Calculated properties

1. amorphous In-Zn mixed oxide with a molar In-to-Zn ratio of 2:1, In atom (bonded to 5 O; 3.06 Å from the defect) at interstitial H (charge -1; as a hydroxyl; nearest metals Zn at 2.4 Å, Zn at 2.5 Å, In at 2.7 Å, In at 2.8 Å and In at 3.0 Å): DFT-r2SCAN (remark: not checked against measurements; a learned potential made the glass; metals trap two of the electrons, and in HSE06 such forms are almost never as stable as charge +1; includes a lasting rearrangement of the glass; without the cell's charged background, about 0.2 eV higher per unit of positive charge; with the core hole its sign may differ) ΔEB(In 1s, initial state) with respect to the pristine-film In average 0.08 eV, ΔEB(In 1s, initial state) with respect to the same site in the defect-free cell 0.07 eV
2. amorphous indium gallium zinc oxide with an atomic ratio of In:Ga:Zn = 3:1:1, In atom (bonded to 5 O; 3.04 Å from the defect) at interstitial H (charge +1; as a hydroxyl; nearest metals In at 2.6 Å, Ga at 2.7 Å, In at 2.7 Å, In at 2.8 Å and In at 2.8 Å): DFT-r2SCAN (remark: not checked against measurements; a learned potential made the glass; without the cell's charged background, about 0.2 eV higher per unit of positive charge; with the core hole its sign may differ) ΔEB(In 1s, initial state) with respect to the pristine-film In average 0.13 eV, ΔEB(In 1s, initial state) with respect to the same site in the defect-free cell 0.20 eV